the reaction IrF5* → IrF4* + F* on Ir(100) was studied in RPBE//rev-vdW-DF2, where its energy barrier for the surface reaction from the adsorbed initial state equals 0.39 eV.

Within rev-vdW-DF2, Mo(C6H6)(CO)3* dissociation into Mo(C6H6)(CO)2* and CO* on Mo(110) with 1.7 preadsorbed C6H6 per nm² (1.75 nm² surface supercell) (remark: this method missed its lab check on clean surfaces' barriers; the barrier may be too high, as the path starts above the reactants' lowest state) is found to have an energy barrier for the surface reaction from the adsorbed initial state of 0.70 eV and a transition-state energy referenced to the vapour-phase reactant of -4.70 eV.

Within RPBE//rev-vdW-DF2, the reaction Ru(dmpd)2* → Ru(dmpd)* + dmpd* on Ru(10-15) precovered with 1.2 dmpd per nm² (1.69 nm² cell, dmpd: 2,4-dimethylpentadienyl) (remark: an adsorbed state may be short-lived; a lower path may have been missed; the saddle is mainly another motion than the bond's breaking; DFT didn't follow the whole path; the reactant is unbound in this method, so this means little) is found to have an energy barrier for the surface reaction from the adsorbed initial state of 0.13 eV.

Within rev-vdW-DF2, the reaction HCOOH* → HCO* + OH* on Rh(111) precovered with 1.3 hfac per nm² (1.57 nm² cell, hfac: hexafluoroacetylacetonate) (remark: this method missed its lab check on clean surfaces' barriers; the barrier may be too high, as the path starts above the reactants' lowest state) is found to have an energy barrier for the surface reaction from the adsorbed initial state of 0.57 eV and a reverse barrier referenced to the products adsorbed separately of 0.68 eV.